First-principles data

[LAK on r2SCAN geometries] a-InGaZnO4 at a low density of 5.24 g/cm³, Ga atom (neighbours O at 1.80, 1.86 and 1.88 Å; H at 1.64 Å; nearest metal Zn at 2.98 Å; 1.64 Å from the defect) at an O vacancy holding two H (charge 0; as two H on metals; the missing O was bonded to 2 Ga and 1 Zn; nearest metals Ga at 1.7 Å, Ga at 1.9 Å, Zn at 3.4 Å, In at 3.9 Å and Ga at 4.1 Å) (remark: such values missed their lab check; a learned potential made the glass): gallium-71 quadrupolar coupling C_Q = 13.5 MHz, EFG tensor asymmetry = 0.87
[transition-state theory on HSE06-D3(BJ)//r2SCAN+rVV10] clean Si(001)-2×1, with one C atom in the nearest like top site that isn't bonded to the site, reaction SiH2Cl2(g) → SiHCl2* + H* (dissociative adsorption) at the two atoms of one dimer (bare Si and bare Si), 2.36 nm² cell (remark: r2SCAN+rVV10 missed its lab check on barriers): log₁₀ of the first-order rate constant for reaction from the adsorbed state, in s⁻¹, at 800 °C = 10.8, log₁₀ of the first-order rate constant for reaction from the adsorbed state, in s⁻¹, at 1000 °C = 10.9
[scalar-relativistic MP2] system of two uncharged Cr atoms in free space, lowest-energy electronic solution found, head-on encounter, energy as E_CM (remark: not checked against measurements; less sure, as one determinant describes the pair poorly; far from CCSD(T), as second order isn't enough): distance of closest approach at 10 eV = 1.137 Å
[r2SCAN-D4//ωB97X-D3(BJ)] gaseous GeI2, name: diiodogermylene (remark: this method's mean absolute error is over its lab check's limit): VIE = 8.82 eV
[rev-vdW-DF2] HCO(ads) → CO(ads) + H(ads) on C54-TiSi2(131) (Si/Ti termination, a < b < c) (remark: this method missed its lab check): E_a from the adsorbed reactant = 0.63 eV
[transition-state theory on r2SCAN+rVV10] amorphous SiO2 with a methylated surface, used as a model of SiOCH, having 2.8 Si-CH3 and 1.4 OH per square nanometer, reaction [CHO2]* + Ru(tmm)(CO)3 → [CHO2]Ru(tmm)(CO)2* + CO (Ru(tmm)(CO)3 = tricarbonyl(trimethylenemethane)ruthenium) at a full inhibitor layer of HCOOH (bound by HCOOH + OH* → CHO2* + H2O; 1.4 per nm²), surface cell area 1.45 nm², p = 10 Pa (remark: not checked against measurements; an unconfirmed saddle; one patch of a glass that a learned potential made; the slab may have a lower form; with estimated vibrations): log10 of the prefactor of the reaction from the adsorbed state in s⁻¹ at 250 °C = 13.1, log k (base 10, k in s⁻¹) for the surface reaction from the adsorbed state at 250 °C = -5.7
[ωB97M-V//ωB97X-D3(BJ)] gaseous WH2(HCOO)Cp: spin multiplicity M of the ground electronic state = 1
[rev-vdW-DF2] (0 0 1) monoclinic CuAl surface (space group C2/m), outer planes as cut: AlCu/Al/Cu/Cu at depths of 0.0/0.1/1.3/1.4 Å, axes: 12.1 × 4.1 × 6.9 Å (remark: not checked against measurements): surface energy (at mid-range chemical potentials) = 1.31 J/m², surface energy (Al-poor limit) = 1.34 J/m², surface energy (Al-rich limit) = 1.28 J/m²
[transition-state theory on optB88-vdW//r2SCAN+rVV10] Ru(0001) (clean surface), tetrakis(dimethylamido)hafnium adsorbed on a full inhibitor layer of hexanethiol (bound by HexSH → C6H13S* + ½ H2; 5.7 per nm²), less one molecule per cell,, 1.57 nm² periodic slab model (remark: not checked against measurements; with estimated vibrations): log10 of the molecular desorption rate constant in s⁻¹ at 150 °C = 8.9, log10 of the molecular desorption rate constant in s⁻¹ at 250 °C = 10.9, log10 of the molecular desorption rate constant in s⁻¹ at 350 °C = 12.2
[HSE06 hybrid DFT] monoclinic ZrO2 (space group P21/c), Al on Zr's site, charge +1, spin 1, about C1 symmetry, nucleus: Al with 6 O at 1.85 to 2.10 Å, part of the defect, 2.1 Å from the atom with the most spin (remark: a lower, rearranged state exists; the isotropic part lacks core polarization): ²⁷Al isotropic hyperfine coupling constant = -7.61 MHz, b(²⁷Al) = (A_∥ − A_iso)/2 = 0.43 MHz
[r2SCAN-D4//ωB97X-D3(BJ)] gas-phase dissociation SnCl2(NEt2) → SnCl2 + NEt2 (remark: not checked against measurements): energy required to break the bond at T = 0 K = 1.08 eV
[DFT-LDA] Pca2₁ ZrO2 with 3.12% Sr on cation sites, compensated by vacancies on 1.56% of O sites, in-plane lattice fixed to the polar phase's (001) plane at 0% biaxial strain, most stable orientation of this phase, one Zr31SrO63 special quasirandom structure (remark: not checked against measurements): energy above the polar Pca2_1 film = 0.0 meV per formula unit
[ωB97X-D3(BJ)] transition state for the gas-phase silylation reaction SiCl(CH3)3 + Si2H6 → CH3Si(CH3)2SiH3 + SiH3Cl, on the singlet potential energy surface: imaginary frequency ν‡ (absolute value) = 293 1/cm, r(Si–Si) for the extra bond between the two reactant fragments = 2.86 Å, Mayer bond order for the extra Si-Si bond linking the two reactants = 0.26, sum of Hirshfeld charges on the atoms of the first reactant = -0.02 e
[r2SCAN+rVV10] Cr (single atom) / free-standing pristine 1L 1T-HfS2, in its adsorbed configuration: Cr Bader charge = 0.99 e, m_Hirshfeld(Cr) = 3.96 Bohr magnetons, net spin moment = 4 Bohr magnetons, r_min(Cr–S) = 2.33 Å, r_min(Cr–Hf) = 3.15 Å
[r2SCAN meta-GGA] amorphous In-Ga-Zn oxide (In:Ga:Zn = 5:1:3), metal atom (of those within 4 Å) whose 1s level changes most at an O vacancy (charge +2) (remark: such values missed their lab check; a learned potential made the glass; most sites include a lasting rearrangement of the glass): ⁶⁷Zn QCC magnitude (C_Q), avg. of 6 sites where the metal is Zn = 45.5 MHz, minimum magnitude of the ⁶⁷Zn quadrupolar coupling constant C_Q over 6 sites where that atom is Zn = 18.3 MHz, max abs(C_Q) of ⁶⁷Zn over 6 sites where the atom is Zn = 56.2 MHz, standard deviation (1σ) of the magnitude of the ⁶⁷Zn quadrupolar coupling constant C_Q over 6 Zn sites = 13.9 MHz
[HSE06+rVV10 on r2SCAN+rVV10 geometries] single Mo atom on S-deficient freestanding monolayer GaS, one S atom removed from the top surface (remark: not checked against measurements; a trap on the path costs more to leave; from below, a trap on the path costs more to leave; assumes that the spin changes freely): energy barrier for penetration through the sheet from above, measured from the landing site = 2.11 eV, ΔE‡ for upward passage through the sheet, relative to the landing site on the lower face = 0.78 eV
[ωB97X-D3(BJ)] gaseous RuF(CO)4, name: tetracarbonylfluororuthenium: Hirshfeld partial charge on ruthenium = 0.32 e, Hirshfeld partial charge on fluorine = -0.38 e, lowest CO ligand charge (Hirshfeld) = -0.05 e, highest Hirshfeld charge on any carbonyl ligand = 0.05 e, Hirshfeld spin population on the Ru atom = 0.63, Hirshfeld spin population on the F atom = 0.05
[a collision-limit estimate on ωB97M(2)//PBE0-D3(BJ)] the gas-phase reaction ZrBr3 → ZrBr2 + Br (remark: not checked against measurements; a ground state's spin is unsure): maximum possible log10 k∞ at 200 °C, k∞ in s⁻¹ = -32.0, maximum possible log10 k∞ at 300 °C, k∞ in s⁻¹ = -23.4, maximum possible log10 k∞ at 400 °C, k∞ in s⁻¹ = -17.4
[DD-PBE0 on HSE06 geometries] zincite (ZnO), C atom occupying an O lattice site, charge +1, spin 3/2, about C3v symmetry, nucleus: C with 4 Zn at 2.14 to 2.17 Å, part of the defect and with the most spin (remark: this charge is never the stable one): A_iso(¹³C) = 20.8 MHz, b(¹³C) (where A∥ = a + 2b) = 0.26 MHz, Voronoi atomic spin population ρ = 1.995 electrons
[ωB97M-V//ωB97X-D3(BJ)] gas-phase EI fragmentation pathway Ta(O)H + e⁻ → TaH + O⁺ + 2e⁻ (remark: not checked against measurements; includes a large, rough spin-orbit shift; a ground state's spin is unsure): thermodynamic energy threshold E_thr at 0 K = 21.58 eV
[LC-ωPBE-D3(BJ)/SMD//B3LYP-D4] the aqueous oxidation of the Si-H bond of Si(OSiH3)2(SiH3)-H (a cluster model of silicon's native oxide) by peracetic acid, 3 further explicit waters, etchant at 1 mol/L, multistep oxidation (remark: this method missed its lab check): Gibbs free energy of activation ΔG‡ at 25 °C for the greatest climb from the reactants or any previously reached minimum = 114.5 kJ/mol, per-bond log10 TST rate (rate in s⁻¹) for 1 M etchant at T = 25 °C = -7.3
[LAK ΔSCF on r2SCAN geometries] amorphous In-Ga-Zn oxide (In:Ga:Zn = 4:2:3), Zn atom (neighbours O at 1.89, 1.97, 2.04 and 2.11 Å; nearest metal Ga at 2.84 Å), defect-free, quenched sample 5 (remark: not checked against measurements; a learned potential made the glass): Zn 2p chemical shift in binding energy, referenced to the average of all Zn sites in the defect-free film = 0.72 eV
[r2SCAN meta-GGA] an extra Al atom in amorphous WN, relaxed from the largest voids, mean over sites (remark: a learned potential made the glass): Bader partial charge of aluminum at rest, not at the saddle point = 2.39 e, Bader volume of Al at its equilibrium site = 4.3 Å3, local magnetic moment of Al in the relaxed position = 0.0 Bohr magnetons, relaxed NN distance around Al = 1.85 Å
[transition-state theory with Eckart tunneling on PBE0-D3(BJ)//ωB97X-D3(BJ)] abstraction reaction SiH3N(CH3)2 + OH → SiH2N(CH3)2 + H2O in the gas phase (remark: overstated, as the saddle lies below the reactants): log10 of the high-pressure-limit rate constant (cm³ molecule⁻¹ s⁻¹) at 100 °C = -10.7, log10 of the high-pressure-limit rate constant (cm³ molecule⁻¹ s⁻¹) at 200 °C = -11.1, log10 of the high-pressure-limit rate constant (cm³ molecule⁻¹ s⁻¹) at 300 °C = -11.3, log10 of the high-pressure-limit rate constant (cm³ molecule⁻¹ s⁻¹) at 400 °C = -11.4